Calculated properties

Formula & Symmetry & Functional & Calculated band-gap energy [eV] & experiment \\
\hline
Bi3O2F5 & Pnma, no. 62 & HSE06 & 4.63 & - \\
RbCuZrTeS2 & Cmcm, no. 63 & HSE06 & 0.37 & - \\
AgMgScF6 & P-31c, no. 163 & HSE06 & 5.23 & - \\
CsPdNpTe3 & P2_1/m, no. 11 & r2SCAN+rVV10 & 0.00 & - \\
C34H24N6O10Zn2 & P-1 & HSE06 & 3.51 & - \\
Ti2TaIr & P4_2/mmc, no. 131 & r2SCAN & 0.00 & - \\
MgRuSn & Imma & HSE06 & 0.00 & - \\
CoTi3V2(PO4)6 & P1, no. 1 & HSE06 & 1.72 & - \\
MgFeVMo3O14 & P21 & r2SCAN+U & 2.71 & - \\
NbF5 & Pmc21 & HSE06 & 7.13 & - \\
TiCrSi & Pnma & r2SCAN & 0.00 & - \\
Sc2SnS & R-3m & HSE06 & 0.00 & - \\
RbK2CmV2O8 & P-3m1, no. 164 & r2SCAN & 2.99 & - \\
Yb3SbBr3 & Pm-3m, no. 221 & HSE06 & 1.39 & - \\
CaCu3S3 & R-3, no. 148 & HSE06 & 0.00 & - \\
Sc4AuC2Sb & P-6m2, no. 187 & HSE06 & 0.00 & - \\
Pd2HfAl & P6_3/mmc, no. 194 & r2SCAN & 0.00 & Pd2HfAl (L2_1, Fm-3m): band gap 0 eV (a metal, no gap) \\
HgN3 & P21/c & HSE06 & 3.13 & - \\
KBiW2O8 (potassium bismuth tungstate) & C2/c, no. 15 & HSE06 & 3.90 & - \\
Rb3Ag2MgBr9 & P-3m1 & HSE06 & 0.00 & - \\
Zn3Ga2(SeO3)6 & P2_1/c, no. 14 & r2SCAN & 4.56 & - \\
Sr3FeTa2O9 & C2/m, no. 12 & HSE06 & 1.94 & - \\
C4H4O4 & P21/c & HSE06 & 4.45 & - \\
VNi14Zn & P4/mmm, no. 123 & r2SCAN & 0.00 & - \\